Calculated properties

Q: What does a mean-field microkinetic model on RPBE//rev-vdW-DF2 (worse than guessing on published processes) give for ABC-type thermal ALD of Ru on Ru(10-15) (A = Ru(acac)2(CO)2, B = O3, C = H2) (doses: 10 Pa for 2 s then 100 Pa for 10 s then 100 Pa for 10 s, with 5 s purges, acac: acetylacetonate) (remark: this model missed its lab check; every site acts as a step edge in the model; the model has no sink for the precursor's carbon, so any that stays limits growth; no growth of Ru; that may be false, as this functional puts deposition too far uphill)?
A: The net Ru growth per cycle (200 °C) is 0.022 atoms/nm².